DFT results

Formula; Symmetry; System; Method; Remark; Result
isolated neutral Cu–Hf atom pair; -; lowest electronic state found, relative to the separate atoms; scalar-relativistic MP2; "not checked against measurements; lacks spin-orbit coupling, which matters here"; "interaction energy (1.3 Å apart) 30.86 eV; interaction energy (1.4 Å apart) 18.50 eV; interaction energy (1.5 Å apart) 11.03 eV; interaction energy (1.6 Å apart) 6.475 eV; interaction energy (1.8 Å apart) 1.882 eV; interaction energy (2.2 Å apart) -1.033 eV"
the reaction COOH* → CO* + OH* on Sc/Si-terminated ScSi(010) (axes c < a < b); -; -; r²SCAN+rVV10//rev-vdW-DF2; "not checked against measurements; the program warned about an electronic state"; reaction energy (each species adsorbed separately) -1.37 eV
the aqueous cleavage of the Si-O bond of Si(CH3)2(OH)-OSiH3 (a cluster model of a low-k organosilicate) by HF with H3O⁺; -; 3 further explicit waters, etchant at 1 mol/L, its parts already together, direct path with no adduct; ωB97M-V/SMD//B3LYP-D4; this method missed its lab check; "Gibbs energy barrier at 25 °C (largest rise from the reactants or any minimum reached first) 80.2 kJ/mol; log10 of the Eyring rate per bond in s⁻¹ (25 °C, 1 mol/L of preassociated etchant) -1.3"
gas-phase dissociative ionization e⁻ + SiH3CH2SiH2Me → SiH3CH2SiHCH3⁺ (rearranged) + H + 2 e⁻; -; parent molecule: 1,3-disilabutane; r²SCAN-D4//ωB97X-D3(BJ); not checked against measurements; thermochemical threshold energy at 0 K 10.04 eV
bare Co(0001) slab; -; "surface Co atom (bonded to 9 Co, and to N and 3 Si of the adsorbate; level with the adsorbate-free surface's top heavy atom) beside reacted trisilylamine (split into H8NSi3 (on Co) and H (on Co)), coverage 1.19 per nm²"; RPBE ΔSCF on r²SCAN+rVV10 geometries; "its lab check passed, but had no case like this; other products may be lower; about the mean of a spin-split line"; core-level Co 2p3/2 binding-energy shift (relative to the substrate's own line) -0.01 eV
reaction SbH₂Br(g) → SbHBr(g) + H(g); -; -; ωB97M-V//ωB97X-D3(BJ); not checked against measurements; bond dissociation energy at 0 K 2.66 eV
hydroxylated (0001) surface of α-Al₂O₃ at a bridging OH coverage of 15.3 nm⁻²; -; "band of the O-H stretch of weakly hydrogen-bonded OH bonded to two Al (mixed with the O-H stretch of hydrogen-bonded OH bonded to two Al; one mode per cell) at the reacting site after the step O-H* + MoF6 → O-MoF5* + HF, 1.4 nm² cell"; rev-vdW-DF2; "not checked against measurements; the product may have lower forms"; infrared intensity (per cell, field normal to the surface) 34 km/mol
gaseous GaH3; -; -; HSE06-D3(BJ)//r²SCAN+rVV10; only r2SCAN+rVV10 has a lab check's verdict; dimerisation energy (per dimer, negative if bound) -1.25 eV
polar orthorhombic (space group No. 29) HfO₂ co-substituted with Gd (12.5% of cation sites) and Ge (6.25% of cation sites) plus compensating O-site vacancies (3.12% of O sites); -; stress-free, one quasi-random Hf26Gd4Ge2O62 cell, single domain, axis 1 the long one and 3 along the polarization as counted from fluorite; PBEsol; not checked against measurements; "elastic constant C44 63 GPa; elastic constant C55 55 GPa; elastic constant C66 88 GPa"
H-transfer step from adsorbed C₂H₆ to the Ru(0001) surface, C₂H₆* → C₂H₅* + H*; -; -; harmonic transition-state theory on RPBE//rev-vdW-DF2; the reactant is unbound in this method, so this means little; "log10 of the forward rate constant in s⁻¹ (200 °C) 4.4; log10 of the forward rate constant in s⁻¹ (300 °C) 5.8; log10 of the forward rate constant in s⁻¹ (400 °C) 6.8"
aqueous-phase [HfCl₃(H₂O)₅]+; -; dodecahedral, singlet; ωB97M-V/SMD//B3LYP-D4 with no outer waters; -; "HOMO energy -10.254 eV; LUMO energy (may be a diffuse state) 0.370 eV; continuum solvation energy -389.1 kJ/mol; dipole moment (about the center of mass) 13.54 D"
the reaction H2O* → OH* + H* on Si-terminated tetragonal MoSi2(112) precovered with 7.3 O per nm²; -; 1.24 nm² cell; harmonic transition-state theory on RPBE//rev-vdW-DF2; "the layer has a lower arrangement that the search missed; the barrier may be too high, as the path starts above the reactants' lowest state; the surface itself rearranges; counts from the reactant's rearranged layer; the top may be too high, as its layer is in a higher form than the reactant's; may include a further rebuilding of the surface; any barrier to entering the layer is left out"; log10 of the reaction probability per collision from the gas (300 °C, if the layer doesn't block it) -6.8
WC; P6̄m2; interstitial cobalt diffusion; r2SCAN; not checked against measurements; "migration barrier (within the (001) plane) 3.38 eV; upper bound on the migration barrier (in all three dimensions) 5.26 eV; solution energy at the highest saddle (against bulk Co) 9.14 eV"
amorphous In-Ga oxide (In:Ga = 1:1); -; hydroxyl's H at interstitial H (charge +1); LAK on r²SCAN geometries; "such values missed their lab check, which had only other elements; a learned potential made the glass; some sites include a lasting rearrangement of the glass"; "size of the quadrupole coupling C_Q of ²H (mean over the 3 sites where its O is bonded to 3 In) 0.251 MHz; size of the quadrupole coupling C_Q of ²H (mean over the 4 sites where its O is bonded to 1 In and 1 Ga) 0.183 MHz"
the reaction BOC(CF3)(CHC(CF3)(O))* → hfac* + B* on Ir(111); -; hfac: hexafluoroacetylacetonate; rev-vdW-DF2; not checked against measurements; reaction energy (each species adsorbed separately) 0.96 eV
bromellite (BeO); -; Bᵢ defect; G₀W₀@r²SCAN + r²SCAN relaxation energies; "a lower state may be missing; the guest may have taken a host atom's site; an unsure finite-size correction; the host's gap may be too narrow; not converged with the cell's size; not checked against measurements"; transition level above valence band (+3/+1) 5.44 eV
amorphous InGaZnO₄ with 6.9 OH groups per square nanometer; -; reaction O-H* + SiH3(NiPr2) → O-SiH3* + HNiPr2 (first ligand exchange), 1.16 nm² cell; RPBE//r²SCAN+rVV10; "r2SCAN+rVV10 missed its lab check on barriers; a higher saddle may lie on the way; one patch of a glass that a learned potential made; the by-product is still bonded"; reverse barrier (from the adsorbed products) 0.56 eV
monoclinic HfO2(001) between Ti3AlC(001) electrodes; -; "Al atom (bonded to 1 O at 1.87 Å and 8 Ti at 2.76 to 3.04 Å; in the electrode's outer plane) in a stack"; PBEsol ΔSCF on r²SCAN geometries; "atoms' shifts narrowly missed their lab check; one small model of the interface; the stack's own moments are left out; the frozen core made Al's shifts 12% off in test molecules"; "core-level Al 2p binding-energy shift (relative to the mean line inside the electrode) 0.45 eV; initial-state part of the Al 2p shift (relative to the mean line inside the electrode) 0.40 eV; final-state (screening) part of the Al 2p shift (relative to the mean line inside the electrode) 0.05 eV"
gaseous Ir(PMe3); -; name: (trimethylphosphine)iridium; PBE0-D3(BJ)//ωB97X-D3(BJ); "not checked against measurements; a ground state's spin is unsure; more diffuse functions might bind the anion more; the ion is at best metastable"; "adiabatic electron affinity 0.07 eV; anion vertical detachment energy 0.13 eV"
gaseous GeCl2(SMe2)⁻; -; doublet, in loosely held pieces, anion of: dichloro(dimethyl sulfide)germanium; ωB97X-D3(BJ); -; zero-point energy 2.151 eV
the gas-phase dissociative ionization e⁻ + SiCl2(OSiMe3) → SiCl2⁺ + OSiMe3 + 2 e⁻; -; -; r²SCAN-D4//ωB97X-D3(BJ); not checked against measurements; thermochemical threshold energy at 0 K 13.30 eV
TiAl₃; I4/mmm; free-standing (001) slab, 0.64 nm thick,, D022 structure, 3 atomic layers, both faces Al-terminated, 300 K, current along [110]; r2SCAN; not checked against measurements; "ballistic conductance per width (Fermi level shifted by -0.2 eV) 2.95 G₀/nm; ballistic conductance per width (Fermi level shifted by -0.1 eV) 4.08 G₀/nm; ballistic conductance per width (Fermi level shifted by +0.1 eV) 6.33 G₀/nm; ballistic conductance per width (Fermi level shifted by +0.2 eV) 6.09 G₀/nm"
gas-phase reaction Rh(acac)(cod) → Rh(cyclo[CH2CH2CHCHCH2CHCHCH])(acac) + H; -; acac: acetylacetonate, cod: 1,5-cyclooctadiene; rev-vdW-DF2//PBE0-D3(BJ); not checked against measurements; reaction enthalpy at 298 K 360.0 kJ/mol
aqueous conversion of [WO2(C3H2O4)(OH)2]²⁻ (distorted octahedral, singlet, ligand bound by 2 carboxyl O) to [WO3(C3H2O4)]²⁻ (trigonal bipyramidal, singlet, ligand bound by 2 carboxyl O); -; "balanced by liquid water; ligand, in any protonation state: malonate"; r²SCAN-D4/SMD//B3LYP-D4 with no outer waters; not checked against measurements; standard Gibbs energy change at 25 °C 14.0 kJ/mol
isolated neutral Zr–Pb atom pair; -; lowest electronic state found, relative to the separate atoms; scalar-relativistic LDA; not checked against measurements; "interaction energy (0.8 Å apart) 733.8 eV; interaction energy (0.9 Å apart) 450.1 eV; interaction energy (1 Å apart) 284.6 eV"
gas-phase DEA reaction e⁻ + AuI → Au + I⁻; -; -; B2GP-PLYP-D3(BJ)//ωB97X-D3(BJ); not checked against measurements; thermochemical threshold energy at 0 K -0.60 eV
isolated neutral Br–Xe atom pair; -; lowest electronic state found, head-on collision, by centre-of-mass energy; scalar-relativistic PBE0; not checked against measurements; "distance of closest approach (at 1 eV) 2.450 Å; distance of closest approach (at 3 eV) 2.204 Å; distance of closest approach (at 10 eV) 1.886 Å; distance of closest approach (at 30 eV) 1.571 Å; distance of closest approach (at 100 eV) 1.236 Å; distance of closest approach (at 300 eV) 0.946 Å"
gaseous OsF6; -; name: osmium hexafluoride; ωB97M-V//ωB97X-D3(BJ); -; "Os 5d share of the extra electron's orbital in the relaxed anion 57 %; F 2p share of the extra electron's orbital in the relaxed anion 40 %; root-mean-square radius of the extra electron's orbital in the relaxed anion 1.4 Å"
amorphous In-Ga-Zn oxide (In:Ga:Zn = 2:1:1); -; "In atom (bonded to 7 O; to 6 O without the defect; 3.56 Å from the defect) at an O vacancy holding one H (charge -1; as H on metal; the missing O was bonded to 3 In and 1 Ga; nearest metals In at 1.8 Å, In at 2.4 Å, Ga at 2.6 Å, In at 3.5 Å and In at 3.6 Å)"; LAK on r²SCAN geometries; "such values missed their lab check, which had only other elements; a learned potential made the glass; it may ionize in a larger cell; metals trap two of the electrons, and in HSE06 such forms are almost never as stable as charge +1; includes a lasting rearrangement of the glass"; quadrupole coupling C_Q of ¹¹⁵In 101 MHz
the Σ3 (111)[1-10] symmetric tilt grain boundary in bcc W; -; pulled along its normal at 0 K with the lateral lattice held, 30-site bicrystal 4.5 Å across at its narrowest with boundaries 14 Å apart, 450 eV cutoff, strain counted from the clean bicrystal's length; r2SCAN; not fully relaxed; "radius of the largest void, to the nearest nucleus (at 24% strain) 3.5 Å; largest lateral slip between neighbouring atoms (at 24% strain) 0.4 Å"
cyclo[CH(SiCl₃)CHCHCHCH]* → Cp* + SiCl₃* on Ni-terminated δ-Ni₂Si(100) (* = adsorbed, axes b < a < c); -; -; RPBE//rev-vdW-DF2; not checked against measurements; reaction energy (each species adsorbed separately) -0.35 eV
a single Al adatom on Si(100)-(2×1), with one H on each dimer atom; -; -; r²SCAN+rVV10; this method missed its lab check on metal adatoms; adsorption energy from the free atom (negative if bound) -1.241 eV